DFT results

| compound | space group | method | E_f [eV per atom] |
|---|---|---|---|
| IrZn2 | I4/mmm | r²SCAN | -0.23 |
| Co3GeSi2 | P6/mmm | r²SCAN | -0.25 |
| Ti(SO4)(SeO3) | P-3 | r²SCAN+rVV10 | -1.79 |
| V5O12 | C2 | r²SCAN+U | -2.30 |
| ZrVZn4 | P4/mmm | r²SCAN | -0.14 |
| V2W3Sn | I4/mmm | r²SCAN | -0.05 |
| MnCu3P2 | R-3m | r²SCAN | -0.13 |
| GeMo2Te4Cl2 | P-3m1 | rev-vdW-DF2 | -0.44 |
| Li5In2SbTe2Se2S4 | P2 | r²SCAN+rVV10 | -0.91 |
| YZrAs2 | R-3m | PBEsol | -1.39 |
| Mg6TiO8 | Cmcm | HSE06 | -2.87 |
| Ta3RhGe2C | Fd-3m | r²SCAN | -0.56 |